Calculated properties

[LDA] C4H12F4O2S2Pb2 (space group No. 2), pressure: 4.5 GPa (remark: doubtful): mean electron effective mass = 1.64 electron masses
[r2SCAN] Sr2Pd3CuBi4 (space group No. 115): calculated band gap = 0.00 eV
[HSE06] PbHg3SSe3 (space group No. 156): density = 7.243 g/cm³, mean distance to the nearest neighbour = 2.676 Å, lattice constant a = 4.341 Å, lattice constant c = 15.14 Å, mean distance from the Hg site to its 4 nearest neighbours = 2.659 Å
[PET-OMat-S (machine-learned potential)] Pt3Pd2Cu (space group No. 164): lowest optical phonon at the zone centre (negative if imaginary) = 36.08 cm⁻¹
[PET-MAD-S 1.6 (machine-learned potential)] Cd5Hg2Se7 (space group No. 160): formation energy = -0.62 eV per atom
[r2SCAN] SrCu6F8 (space group No. 148): volume = 12.4 Å³ per atom
[PET-OMat-S (machine-learned potential)] PdNi6 (space group No. 12): lowest optical phonon at the zone centre (negative if imaginary) = 113.0 cm⁻¹
[HSE06+D3] CTe2 (space group Pbcn), at 0.5 GPa: lattice constant a = 6.422 Å, lattice constant b = 8.308 Å, lattice constant c = 7.804 Å, density = 4.263 g/cm³, mean distance to the nearest neighbour = 1.895 Å, shortest distance from C to its first shell of neighbours = 1.895 Å
[PET-OMAD-S+D3(BJ) (machine-learned potential)] tetragonal zircon bismuth orthovanadate (space group No. 141), +1.5% strain applied along the [001] axis: energy relative to the unstrained cell = 2.105 meV/atom, uniaxial stress, positive in tension = 3.137 GPa
[HSE06] Y5ScNi2Zn4 (space group No. 12): density of states within about 0.4 eV of the Fermi level = 0.525 states/eV per atom
[PBEsol] MnWCr4 (space group Pmma): density = 10.12 g/cm³, mean distance to the nearest neighbour = 2.455 Å, lattice constant a = 4.724 Å, lattice constant b = 4.678 Å, lattice constant c = 6.634 Å, mean distance from the Mn site to its 16 nearest neighbours = 2.772 Å
[r2SCAN+rVV10] MoP2 (space group Cmc21), at 6 GPa: density of states within about 0.2 eV of the Fermi level = 0.152 states/eV per atom
[PBEsol] CsY5S8 (space group C2/m), -3.6% biaxial strain in the (001) plane, other dimensions held: energy relative to the unstrained cell = 27.68 meV/atom, mean in-plane stress, positive in tension = -4.917 GPa
[LDA] 3R-calcium disilicide (space group No. 166): elastic constant C13 = 26.72 GPa, elastic constant C33 = 146.8 GPa, elastic constant C44 = 49.71 GPa, Poisson's ratio (Hill average) = 0.203, longitudinal speed of sound in a polycrystal = 7.378 km/s, transverse speed of sound in a polycrystal = 4.503 km/s
[optB88-vdW] MoPtGa (space group No. 65) (remark: doubtful: it includes the strain energy of another functional's geometry): formation energy = -0.19 eV per atom
[r2SCAN] MgBe3Se4 (space group No. 215), -1.5% equibiaxial strain in (001): mean electron effective mass = 0.41 electron masses
[HSE06] ScGe2SbTe5 (space group No. 156), +1% equibiaxial strain in (0001): calculated smallest direct gap = 0.701 eV
[HSE06] NaCdCl3 (space group R-3) (remark: doubtful: it includes the strain energy of another functional's geometry): formation energy = -1.49 eV per atom
[WC] B3 beryllium monosulfide: mean electron effective mass = 0.36 electron masses
[r2SCAN] Fe2ZrSn2 (space group I4/mmm): density of states within about 0.2 eV of the Fermi level = 0.426 states/eV per atom, spin polarisation near the Fermi level = -26.04 %, largest spin moment on one atom = 2.799 μB
[PBEsol] Fe4Ir (space group No. 87), +2.4% equibiaxial strain in (100): net magnetic moment = 2.11 μB per atom
[PBEsol] RhPt5Ni4 (space group No. 123): lowest optical phonon at the zone centre (negative if imaginary) = 48.47 cm⁻¹
[HSE06] Mg3Ni2PdGa3 (space group No. 174): calculated band gap = 0.00 eV
[r2SCAN] Hf4Zr2FeAs2 (space group No. 38), -1% strain applied along the [010] axis: lattice constant a = 3.512 Å, lattice constant b = 12.82 Å, lattice constant c = 7.515 Å, density = 10.82 g/cm³, mean distance to the nearest neighbour = 2.715 Å, shortest distance from Zr to its first shell of neighbours = 2.555 Å
[MACE-MPA-0 (machine-learned potential)] MnFe3CoNi3 (space group No. 44): formation energy = -0.02 eV per atom
[PBEsol] Nb6AlPb (space group Pm-3): calculated band gap = 0.00 eV
[PBEsol] Hf3FeRh2 (space group No. 123): density of states within about 0.2 eV of the Fermi level = 0.750 states/eV per atom, spin polarisation near the Fermi level = 14.62 %, largest spin moment on one atom = 0.576 μB
[r2SCAN] Mn3Co4Al (space group No. 65), Cmmm configuration, 33% heteroatomic pairs: net magnetic moment = 1.53 μB per atom
[LDA] Ruddlesden-Popper dibarium stannate, +2% strain applied along the [110] axis: calculated smallest direct gap = 3.201 eV
[r2SCAN] SnCd4Se4Te (space group No. 160), +0.8% equibiaxial strain in (0001): lattice constant a = 4.152 Å, lattice constant c = 50.13 Å, density = 6.736 g/cm³, mean distance to the nearest neighbour = 2.890 Å, shortest distance from Se to its first shell of neighbours = 2.837 Å, longest distance from Se to its first shell of neighbours = 2.974 Å
[HSE06] In2AlBAs4 (space group No. 38), same cell size and shape as In2AlBP4: onset of strong absorption (10 per μm) = 2.427 eV, reflectance at 589 nm = 31.15 %, refractive index at 589 nm = 3.489, extinction coefficient at 589 nm = 0.345, refractive index at 193 nm = 1.988, extinction coefficient at 193 nm = 3.074
[PBEsol] Cs4PtO4 (space group No. 12), -3% equibiaxial strain in (001): density of states within about 0.2 eV of the Fermi level = 1.142 states/eV per atom, energy relative to the unstrained cell = 10.03 meV/atom, mean in-plane stress, positive in tension = -2.380 GPa